Formula & Space group & System & Method & Remark & Result \\
\hline
Al2 Ca1 Rh2 & P4/mbm & (100) surface, 7.4 Å slab & BEEF-vdW & - & DOS within ~0.2 eV of EF 0.490 states/eV per atom \\
Mo3 Ta2 Ti1 & P4/mmm & (110) surface, 6.7 Å slab & GGA-PBEsol & - & DOS within ~0.2 eV of EF 1.064 states/eV per atom \\
hR24-WB3 & R-3m & - & mBEEF & - & DOS within ~0.2 eV of EF 0.087 states/eV per atom \\
Pd & Fm-3m & (311) surface, 10.5 Å slab & HISS & - & DOS within ~0.2 eV of EF 0.870 states/eV per atom \\
Co2 Cu1 Ni2 & - & (10-10) slab, film thickness ~8 Å, plane indexed on the ordered lattice, Ir replacing the outermost Ni atoms & HSE & - & DOS within ~0.2 eV of EF 0.268 states/eV per atom; spin polarization P close to the Fermi level -10.39 %; largest on-site spin moment 2.221 μB \\
VWSn & I4/mmm & (110) surface, 4.5 Å film & HSE & - & DOS within ~0.2 eV of EF 0.428 states/eV per atom; spin polarization P close to the Fermi level -55.63 %; largest on-site spin moment 1.762 μB \\
HfPd2P2 & P-3m1 & - & optB88-vdW & - & DOS within ~0.2 eV of EF 0.618 states/eV per atom \\
Ir5 Rh4 & Immm & (010) surface, 8.1 Å slab & r²SCAN & - & DOS within ~0.2 eV of EF 1.320 states/eV per atom \\
Sc2Sb & - & (101) film, about 7 Å thick, with Lu for the outermost Sc & DFT-LDA & - & DOS within ~0.2 eV of EF 1.681 states/eV per atom \\
Ba1 In2 Pd1 Pt1 & P4/nmm & - & MS0 & doubtful & DOS within ~0.2 eV of EF 0.601 states/eV per atom \\
Ti6GaC & R-3 & (11-20) surface, 3.9 Å film & r²SCAN & - & DOS within ~0.2 eV of EF 1.062 states/eV per atom \\
Mg1 Pd6 Zn5 & Cmmm & (010) surface, 18.4 Å slab & r²SCAN+D3(BJ) & - & DOS within ~0.2 eV of EF 0.309 states/eV per atom \\
AuCu3Sn2Bi2 & P3m1 & (11-20) surface, 10.7 Å film & r²SCAN & - & DOS within ~0.2 eV of EF 0.377 states/eV per atom \\
Si6 Ta1 V1 W1 & Fmm2 & (010) surface, 4.0 Å slab & GGA-PBEsol & - & DOS within ~0.2 eV of EF 1.051 states/eV per atom \\
Mg2PdAu8 & C2/m & (110) surface, 3.9 Å film & GGA-PBEsol & - & DOS within ~0.2 eV of EF 0.287 states/eV per atom \\
MoRu3Al2 & P4/mmm & (101) surface, 8.5 Å film & DFT-LDA & - & DOS within ~0.2 eV of EF 0.764 states/eV per atom \\
Au5 Cu1 & P4/mmm & - & HSE & - & DOS within ~0.2 eV of EF 0.256 states/eV per atom \\
Mo4 W3 & C2/m & (110) surface, 8.6 Å slab & r²SCAN & - & DOS within ~0.2 eV of EF 0.770 states/eV per atom \\
Ag3 Ga2 Zn3 & C2/m & - & r²SCAN & - & DOS within ~0.2 eV of EF 0.263 states/eV per atom \\
SrGaSi & P-6m2 & (11-20) surface, 10.4 Å film & HSE12s & - & DOS within ~0.2 eV of EF 0.340 states/eV per atom \\
La1 Pt1 & Fm-3m & - & r²SCAN & - & DOS within ~0.2 eV of EF 0.513 states/eV per atom; average Fermi velocity 7.150 10⁵ m/s \\
Mg3 Pd1 & P63/mmc & (11-20) surface, 11.5 Å slab & HSE & doubtful & DOS within ~0.2 eV of EF 0.454 states/eV per atom \\
Rh1 Ti3 Zn2 & P4mm & - & GGA-PBEsol & - & DOS within ~0.2 eV of EF 0.702 states/eV per atom; G_Hill 55.72 GPa; Hill Young's modulus EH 147.9 GPa; single-crystal elastic constant C11 175.8 GPa; single-crystal elastic constant C12 135.8 GPa; single-crystal elastic constant C13 125.3 GPa \\
Ta2 Ti1 W8 & - & (001) slab, film thickness ~14 Å, plane indexed on the ordered lattice, Mo replacing the outermost W atoms & r²SCAN & - & DOS within ~0.2 eV of EF 0.707 states/eV per atom \\
As1 C2 Cr4 Ge1 & P-6m2 & (11-20) surface, 4.4 Å slab & GGA-PBEsol & - & DOS within ~0.2 eV of EF 0.779 states/eV per atom; spin polarization P close to the Fermi level 21.92 %; largest on-site spin moment 0.965 μB \\
Au1 Co2 V2 & P4/mbm & (100) surface, 10.2 Å slab & r²SCAN & - & DOS within ~0.2 eV of EF 1.272 states/eV per atom \\
Ge1 Pt2 Si1 & Pmma & (100) surface, 4.9 Å slab & GGA-PBEsol & - & DOS within ~0.2 eV of EF 0.187 states/eV per atom \\
Ag2 As1 S3 & Imm2 & (010) surface, 22.8 Å slab & r²SCAN & - & DOS within ~0.2 eV of EF 0.362 states/eV per atom \\
Fe1 Hf1 Mn1 Si2 & I-4m2 & (100) surface, 3.7 Å slab & r²SCAN & - & DOS within ~0.2 eV of EF 0.845 states/eV per atom; spin polarization P close to the Fermi level -40.68 %; largest on-site spin moment 2.909 μB \\
Gd2AgZn & P4/mmm & (110) surface, 10.1 Å film & GGA-PBEsol & - & DOS within ~0.2 eV of EF 1.342 states/eV per atom; spin polarization P close to the Fermi level -12.39 %; largest on-site spin moment 7.090 μB \\
Ge2 Mo1 W1 & - & (11-20) slab, thickness ≈ 10 Å & r²SCAN & - & DOS within ~0.2 eV of EF 0.489 states/eV per atom \\
HfZrN & P3m1 & (11-20) surface, 11.3 Å film & HSE & - & DOS within ~0.2 eV of EF 0.488 states/eV per atom \\